{"formula": "layered hexagonal (held flat) AlN with Ca on 4.17% of the cation sites and Ti on 4.17% of the cation sites", "case": "stress-free, one quasi-random Al44Ca2Ti2N48 cell", "xc": "DFT-PBEsol", "remark": "not checked against measurements", "energy relative to the wurtzite phase [meV per formula unit]": 158.5}
{"formula": "MnP-type NiSi(010)–rock-salt TiN(111)–MnP-type NiSi(010) trilayer with 7 atomic planes of Ti-terminated TiN", "case": "layers named in order from the bottom, domain matching 4:15:4 in surface cells, strain within 3.7%, close-packed rows offset in azimuth by 5° then 5° relative to the preceding layer", "xc": "LAK + Landauer transport", "remark": "the same calculation in r2SCAN missed its lab check on sharp joins of pure metals; an idealized interface", "specific resistance [fΩ m²]": 3.92, "mean electron reflection probability [%]": 68.7, "Landauer conductance per area [×10¹⁵ S/m²]": 0.1751}
{"formula": "atomic nitrogen adsorbed on ruthenium (10-15)", "xc": "r2SCAN+rVV10//rev-vdW-DF2", "remark": "the same calculation in rev-vdW-DF2 missed its lab check", "formation energy (against NH3(g) and H2(g)) [eV]": -0.29}
{"formula": "V_O–N complex near the a-Al₂O₃/bixbyite In₂O₃(001) interface", "case": "within non-crystalline Al₂O₃, 0.1 Å from interface no. 1", "xc": "TASK", "remark": "one site in one model; a metastable level in HSE06; includes a wider rearrangement of the stack; the same calculation in HSE06 missed its lab check", "transition level above valence band of bixbyite In2O3 (+2/+1) [eV]": 2.13, "transition level above valence band of bixbyite In2O3 (+1/0) [eV]": 0.99}
{"formula": "Si₃N₄-on-silicon system with (111) substrate orientation", "case": "Si atom (bonded to 4 Si at 2.34 to 2.37 Å; 7.0 Å into the Si from the interface) in a stack", "xc": "DFT-HSE06", "remark": "one small model of the interface", "intrinsic-atomic-orbital (IAO) charge of Si (ground state) [e]": 0.00}
{"formula": "(110) face of niobium with one molybdenum atom incorporated substitutionally in its first atomic layer", "xc": "RPBE on rescaled rev-vdW-DF2 geometries", "remark": "the same calculation in rev-vdW-DF2 missed its lab check on pure metals", "substitution energy (Mo taken from solid Mo, Nb returned to solid Nb) [eV]": 0.08, "segregation energy (from the like site 4.6 Å deep, negative if this site is favored) [eV]": 0.34}
{"formula": "gaseous RuO⁺", "case": "doublet, cation of: ruthenium monoxide", "xc": "ωB97X-D3(BJ)", "remark": "a ground state's spin is unsure", "Hirshfeld charge on the Ru atom [e]": 1.07, "Hirshfeld charge on the O atom [e]": -0.07, "Hirshfeld spin population on the Ru atom": 0.69, "Hirshfeld spin population on the O atom": 0.31}
{"formula": "reaction Mo((CH3)3CNH)N* + H* → MoN* + (CH3)3CNH2* on Mo/N-terminated β-Mo2N(001)", "xc": "harmonic transition-state theory on optB88-vdW//rev-vdW-DF2", "remark": "the same calculation in rev-vdW-DF2 missed its lab check on barriers; the saddle is only one stage's, and another may be higher; DFT didn't follow the whole path", "log10 of the forward rate constant in s⁻¹ (200 °C, per site at unit coverages)": -7.7, "log10 of the forward rate constant in s⁻¹ (300 °C, per site at unit coverages)": -4.1, "log10 of the forward rate constant in s⁻¹ (400 °C, per site at unit coverages)": -1.5, "log10 of the backward rate constant in s⁻¹ (300 °C, per site at unit coverages)": 4.3}
{"formula": "Au", "sg": "Fm-3m, cubic", "case": "Mg_Au at the ISF on the (111) plane, relative to the bulk site", "xc": "RPBE on rescaled r2SCAN geometries (VASP)", "remark": "not checked against measurements", "site energy (1.2 Å from the fault's middle, in hexagonal stacking) [eV]": -0.012, "site energy (3.6 Å from the fault's middle, in cubic stacking) [eV]": -0.009}
{"formula": "substitutional As impurity at a lattice site 4.7 Å beneath the (111) surface of Al", "xc": "r2SCAN+rVV10 on rescaled rev-vdW-DF2 geometries", "remark": "the same calculation in rev-vdW-DF2 missed its lab check on pure metals", "substitution energy (As taken from gaseous AsH3 minus 3/2 H2, Al returned to solid Al) [eV]": 0.01}
{"formula": "LaI₂", "sg": "I4/mmm, tetragonal", "case": "geometry optimized at the r²SCAN level", "xc": "DFT-PBEsol", "remark": "without dispersion, so weakly bound layers or chains may lie too far apart", "product ρλ of resistivity and mean free path (constant mean free path, along a) [×10⁻¹⁶ Ω m²]": 27.8, "product ρλ of resistivity and mean free path (constant mean free path, along c) [×10⁻¹⁶ Ω m²]": 800, "product ρλ of resistivity and mean free path (constant mean free path, from the conductivity's mean over directions) [×10⁻¹⁶ Ω m²]": 41.0}
{"formula": "NH₂/NH-terminated amorphous Si₃N₄ (4.3 NH₂/nm², 4.3 NH/nm²)", "case": "reaction N-H* + PH2(tBu) → N-PH2* + isobutane (PH2(tBu) = (tert-butyl)phosphine), slab cell with a surface area of 1.16 nm²", "xc": "optB88-vdW//r2SCAN+rVV10", "remark": "not checked against measurements; its edge-sharing tetrahedra may be unusually reactive; one patch of a glass that a learned potential made; the slab has a lower form", "reaction energy (from the separated reactants to the adsorbed products) [eV]": -0.63, "reaction energy (from the separated reactants to the separated products) [eV]": -0.21, "reaction energy (from the separated reactants to the separated products, with the surface annealed) [eV]": -0.38, "desorption energy of the gaseous product [eV]": 0.42}